Calculated properties

hydroxylated m-HfO2(-111) slab with 2.3 singly coordinated and 2.3 bridge-bonded OH groups per nm² of surface, C atom (bonded to H and 2 C, and to Hf of the surface) of intact adsorbed MgCp2, coverage 0.76 per nm² by PBEsol ΔSCF on r²SCAN+rVV10 geometries (remark: its lab check passed, but had no case like this; partly dissociated, with a bond stretched by over 18%) -> C 1s XPS binding energy referred to the vacuum level of the surface before adsorption and calibrated to a single measured peak 288.57 eV
a-SiO2 (4.1 Si-CH3/nm²), surface C atom (bonded to 3 H, and to C of the adsorbate; 0.1 Å above the adsorbate-free surface's top heavy atom) beside reacted hexafluoroacetylacetone (enol) (turned into C6H5F6O2 (with CH3 from the slab, on Si)), coverage 0.69 per nm² by HSE06 ΔSCF on r²SCAN+rVV10 geometries (remark: its lab check passed, but had no case like this; one small patch, and a learned potential made the glass; other products may be lower) -> C 1s XPS binding energy referred to the vacuum level of the surface before adsorption and calibrated to a single measured peak 290.14 eV
(0001) surface of ruthenium with every fcc hollow occupied by one hydrogen atom, C atom (bonded to 2 H, N and C) of intact adsorbed BuNH2, coverage 0.99 per nm² by PBEsol ΔSCF on r²SCAN+rVV10 geometries (remark: its lab check passed, but had no case like this; the hole is probably overscreened in this small cell) -> C 1s core-level binding energy relative to E_F (calibrated against one experimental peak) 285.85 eV
bare Mo(110) slab, C atom (bonded to O and Ru, and to 2 Mo of the surface) of intact adsorbed RuCpEt(CO)2, coverage 0.89 per nm² by RPBE ΔSCF on r²SCAN+rVV10 geometries (remark: its lab check passed, but had no case like this) -> C 1s core-level binding energy relative to E_F (calibrated against one experimental peak) 284.72 eV
4H-SiC(0001), with one OH on each top Si atom, C atom (bonded to 2 H, C and Al; one of 3 alike) of intact adsorbed AlEt3, coverage 1.02 per nm² by PBEsol ΔSCF on r²SCAN+rVV10 geometries (remark: its lab check passed, but had no case like this; an idealized termination) -> C 1s XPS binding energy referred to the vacuum level of the surface before adsorption and calibrated to a single measured peak 287.71 eV, C 1s core-level shift with respect to the substrate line -0.15 eV
Al2O3(0001) (α phase, clean surface), C atom (bonded to H, 2 C and N; one of 2 alike) of intact adsorbed SiH3(NiPr2), coverage 0.73 per nm² by HSE06 ΔSCF on r²SCAN+rVV10 geometries (remark: its lab check passed, but had no case like this; at best metastable, as a reacted form is lower) -> C 1s XPS binding energy referred to the vacuum level of the surface before adsorption and calibrated to a single measured peak 291.26 eV
hydroxyl-covered monoclinic ZrO2(-111) with a bridging OH density of 4.5 × 10¹⁴ cm⁻², C atom (in C9H24N3Zr; bonded to 3 H and C; one of 3 alike) of the adsorbed product of the step O-H* + Zr(NEtMe)4 → O-Zr(NEtMe)3* + HNEtMe, coverage 0.75 per nm² by r²SCAN ΔSCF on r²SCAN+rVV10 geometries (remark: its lab check passed, but had no case like this; the product may have lower forms) -> C 1s XPS binding energy referred to the vacuum level of the surface before adsorption and calibrated to a single measured peak 289.24 eV
clean Si(100)-p(2×2) with buckled dimers, C atom (in CH3AlCl; bonded to 3 H and Al) of reacted AlMe2Cl (split into CH3AlCl (on Si) and CH3 (on Si)), coverage 0.85 per nm² by HSE06 ΔSCF on r²SCAN+rVV10 geometries (remark: its lab check passed, but had no case like this; other products may be lower) -> C 1s XPS binding energy referred to the vacuum level of the surface before adsorption and calibrated to a single measured peak 287.85 eV